The (100) surface of NdScO3 (Pnma) was studied in DFT-r2SCAN, where its surface energy σ equals 1.36 J m⁻². Within DFT-r2SCAN, the MgZr4O9 (311) surface (No. 12) is found to have a surface energy σ of 1.08 J m⁻². Within r²SCAN+rVV10, the BiTeSe4 (100) surface (No. 10) is found to have a surface energy σ of 0.19 J m⁻². Within r²SCAN+rVV10, the (22-1) surface of monoclinic NaSbS2 (C2/c) is found to have a surface energy σ of 0.40 J m⁻².